Ca₂V₂O₇ [#12], Li_Ca defect
functional: hybrid DFT (HSE06)
transition level above valence band (0/-1): 0.98 eV
transition level below conduction band (0/-1): 3.80 eV

NaNb₆O₁₅F (010) [#38], outermost layer Nb₂O₃, subsurface O
functional: DFT (r2SCAN)
calculated gap at face: 1.45 eV

VH₂ (100) [#139], outermost layer a half layer of VH₂, subsurface VH₂
functional: DFT (r2SCAN)
surface energy: 1.49 J/m2

Ba₂SrBN₃ (101) [#123], outermost layer a half layer of Sr, subsurface Ba, from the bulk band edges
functional: DFT (r2SCAN)
remark: The ionisation energy lies outside the usual range, so it may be wrong
electron affinity: 0.08 eV

MgInGaF₆ (2-1-14) [#149], outermost layer MgInGaF₆, subsurface MgInGaF₆, from the bulk band edges
functional: DFT (r2SCAN)
electron affinity: 2.59 eV

Cd₄BeSe₅ (210) [#82], outermost layer Se, subsurface Cd₄BeSe₃, from the bulk band edges
functional: r2SCAN+rVV10
ionization potential: 6.04 eV

C₆H₂Cl₃OTl (001) [#15], outermost layer H, subsurface Cl, from the bulk band edges
functional: r2SCAN+rVV10
electron affinity: 2.44 eV

GdMoO₄ (101) [#141], outermost layer Gd, subsurface 2 O, from the bulk band edges
functional: hybrid DFT (HSE06)
electron affinity: 1.77 eV

beta-Si₃N₄, Al_Si defect, in the growth that favours it most
functional: r2SCAN with HSE06 band edges
formation energy with Fermi level at valence band top (charge 0): 2.00 eV
formation energy with Fermi level at valence band top (charge -1): 2.87 eV

Hg4BeSe5 [I-4], Hg on Se's site, site 8g at 0.08 0.82 0.79
functional: r2SCAN+rVV10 with HSE06 band edges
transition level above valence band (+2/+1): 0.61 eV
transition level below conduction band (+2/+1): 0.01 eV
transition level above valence band (+1/0): 0.62 eV
transition level below conduction band (+1/0): 0.00 eV

Bi₁₀Mo₃O₂₄ [#5], V_O defect, site 4c at 0.11 0.76 0.42
functional: r2SCAN with HSE06 band edges
remark: further charges may be stable
unpaired electrons (charge +2): 0.00
unpaired electrons (charge +1): 1
unpaired electrons (charge 0): 0.00
unpaired electrons (charge -1): 1

Bi₂MgTe₄ [#166]
functional: r2SCAN+rVV10
layer electron affinity: 3.94 eV
layer thickness between outermost nuclei: 10.90 Å
layer strain when freed: -0.3 %
layer spacing in the crystal: 13.94 Å
shortest contact between layers: 3.96 Å

BaGeF₆ (14-50) [#148], outermost layer F (out of BaGeF₂), subsurface a half layer of F, a half layer of F, BaGeF (out of BaGeF₂) and 2 F
functional: DFT (r2SCAN)
filled surface states above valence top: 0.46 eV
tensile surface stress averaged over directions: 0.6 N/m

orthorhombic La₂CuO₄, paired Cu-on-La and La-on-Cu antisites, charge: 0
functional: DFT (r2SCAN)
energy to exchange two nearby atoms: 3.70 eV

TbIr2Si2 [I4/mmm], (001) surface, ending in Si over 2 Ir
functional: DFT (r2SCAN)
work function: 4.68 eV

Sc2Cr4Si5 [Ibam], (101) surface, ending in Si over Sc
functional: DFT (r2SCAN)
surface energy: 1.68 J/m2

Ca3Al2Si3O12 [Ia-3d], Si on Al's site, in the growth that favours it most
functional: r2SCAN with HSE06 band edges
formation energy with Fermi level at valence band top (charge +1): -3.18 eV
formation energy with Fermi level at valence band top (charge -1): 10.12 eV

CoRuSe₂ [#115]
functional: r2SCAN+rVV10
calculated layer band gap: 0.00 eV

Ca₂Ga₀.₅Al₁.₅O₅ [#46], substitutionally disordered alloy
functional: hybrid DFT (HSE06)
calculated band gap with spin-orbit coupling: 4.97 eV
calculated gap bowing: 0.08 eV

beta-Ga2Se3 [Cc], Se on Ga's site, site 4a at 0.03 0.25 0.5
functional: DD-RSH-CAM
remark: further charges may be stable
transition level above valence band (+3/+1): 0.58 eV
transition level below conduction band (+3/+1): 1.94 eV
transition level above valence band (+1/0): 0.60 eV
transition level below conduction band (+1/0): 1.92 eV
transition level above valence band (0/-1): 0.81 eV
transition level below conduction band (0/-1): 1.71 eV

Nb₃VO₈ [#8]
functional: DFT (r2SCAN)
magnetic moment: 0.25 μB/atom

RhIr5B4 [C2/m], (20-1) surface, ending in IrB over Ir and, on the other side, ending in Rh over IrB
functional: DFT (r2SCAN)
mean surface energy: 2.78 J/m²
mean tensile surface stress averaged over directions: 3.2 N/m

monoclinic HfMo₂O₈ [#15], V_Hf defect, in the growth that favours it most
functional: r2SCAN with HSE06 band edges
formation energy with Fermi level in mid gap: 7.03 eV

La₃YO₆ [#206], Oᵢ defect, in the growth that favours it most
functional: r2SCAN with HSE06 band edges
remark: further charges may be stable
formation energy with Fermi level at valence band top (charge 0): 1.55 eV
formation energy with Fermi level at valence band top (charge -1): 3.28 eV
formation energy with Fermi level at valence band top (charge -2): 4.43 eV

zinc-blende GaP, Brᵢ diffusion, +1 charge state
functional: hybrid DFT (HSE06)
remark: not checked against measurements
migration barrier (in all three dimensions): 1.09 eV

SrFe3(PO4)3 [Imma], (010) surface, ending in half a plane of O over half a plane of SrPO2, half a plane of O and FeO2, from the bulk band edges
functional: r2SCAN+U
electron affinity: 5.26 eV

Sc₀.₆₃₁Y₀.₃₆₉N [#225], substitutionally disordered alloy
functional: hybrid DFT (HSE06)
calculated band gap with spin-orbit coupling: 1.01 eV
least direct gap at the points calculated: 1.77 eV
calculated gap bowing: -0.14 eV

Cu3PS4 [Pmn21], O on S's site, site 4b at 0.24 0.67 0.62
functional: hybrid DFT (HSE06)
transition level above valence band (0/-2): 2.22 eV
transition level below conduction band (0/-2): 0.03 eV

filled skutterudite NdOs₄Sb₁₂, neutral V_Sb defect, Sb-rich
functional: DFT (r2SCAN)
unrelaxed formation energy: 3.32 eV
change of net moment without 4f moments: 0.0 μB

ZrSiSSe (Se fraction 0.25) [#129], substitutionally disordered alloy
functional: DFT (r2SCAN)
mixing energy: 7.3 meV/atom
interaction parameter: 0.117 eV per shared site
density: 5.16 g/cm³
volume above Vegard's law: -0.1 %

Mg2CdZnSe4 [I-42m], Se vacancy, in the growth that favours it most
functional: r2SCAN+rVV10 with HSE06 band edges
formation energy with Fermi level at valence band top (charge +2): -0.52 eV
formation energy with Fermi level at valence band top (charge +1): 1.10 eV
formation energy with Fermi level at valence band top (charge 0): 2.22 eV
formation energy with Fermi level at valence band top (charge -1): 5.15 eV
formation energy with Fermi level at valence band top (charge -2): 8.19 eV

Sr2Cu2ZrS5 [C2/m], (31-1) surface, ending in Cu over SrS, from the bulk band edges
functional: hybrid DFT (HSE06)
ionization potential: 4.48 eV